First-principles data

- majindeite (Mg2Mo3O8), vanadium substitutional on Mo, substitution level 1/6: HSE06 net spin magnetic moment per cell 1 μ_B, maximum local spin moment 0.892 μ_B
- InGaP2 (R3m), neutral P-on-In antisite (site 1 of 4), 48-atom cell: LDA (remark: doubtful) net spin magnetic moment per cell 0.125 μ_B, maximum local spin moment 0.069 μ_B
- LaYO3 (R-3), Sr_{Y} defect, substitution level 1/6: r²SCAN net spin magnetic moment per cell 1 μ_B, maximum local spin moment 0.128 μ_B
- Mo3S5Se (P3m1), neutral Mo-on-S antisite (site 3 of 5), 36-atom cell: rVV10 net spin magnetic moment per cell 2 μ_B, maximum local spin moment 1.681 μ_B
- CsCdBiBr6 (P312), Al_{Cd} defect, substitution level 1/6: r²SCAN net spin magnetic moment per cell 1 μ_B, maximum local spin moment 0.150 μ_B
- Sc2CrH6 (Fm-3m), Mn substituting for Cr, 1 in 4: r²SCAN (remark: doubtful: the moment doesn't fit the electron count, so bands are partly filled on this k-mesh) net spin magnetic moment per cell 0.556 μ_B, maximum local spin moment 0.055 μ_B
- half-Heusler TiPtGe, Re_{Ge} defect, substitution level 1/8: r²SCAN net spin magnetic moment per cell 1 μ_B, maximum local spin moment 0.496 μ_B
- Ga2Al4P3As3 (Cm), Si_{P} defect (site 3 of 3), substitution level 1/6: DD-r2SCANH (remark: doubtful) net spin magnetic moment per cell 0.499 μ_B, maximum local spin moment 0.059 μ_B